Compound  Symmetry  Case  Method  Remark  Result
bixbyite Dy2O3  -  Br substituting for O  DD-RSH-CAM  a lower state may be missing; a further charge may be stable; this method missed its lab check  most positive stable charge 1 e; lowest value of q among the stable charge states -1 e
ordered Mg0.75Cd0.25Te  P-43m, No. 215  Gd substituting for Cd, ordered alloy  r2SCAN+rVV10 with HSE06 band edges  a further charge may be stable; this method missed its lab check  most positive stable charge 1 e; lowest value of q among the stable charge states 0.00 e
orthorhombic Ta3N5  -  Ag substituting for Ta, site 8f (6 × N, mean bond length 2.09 Å)  r2SCAN with HSE06 band edges  -  most positive stable charge 4 e; lowest value of q among the stable charge states -4 e
rhombohedral Bi2Te3  R-3m  Na on Bi's site  r2SCAN+rVV10 with HSE06 band edges  a further charge may be stable; this method missed its lab check  most positive stable charge 0.00 e; lowest value of q among the stable charge states -2 e
3R-MoS2  -  K interstitial defect  r2SCAN+rVV10 with HSE06 band edges  a lower state may be missing  most positive stable charge 1 e; lowest value of q among the stable charge states 0.00 e
macedonite (PbTiO3)  -  Mn substituting for Pb  DFT-HSE06  this method missed its lab check  most positive stable charge 1 e; lowest value of q among the stable charge states -1 e
LiNbO3-type LiTaO3  -  Cu substituting for Ta  r2SCAN with HSE06 band edges  a further charge may be stable; the carriers may be the host's own; a charge may not be stable; this method missed its lab check  most positive stable charge 4 e
wurtzite AlN  -  Cl interstitial defect  DFT-HSE06  a lower state may be missing; a charge may not be stable; a further charge may be stable; this method missed its lab check  most positive stable charge 1 e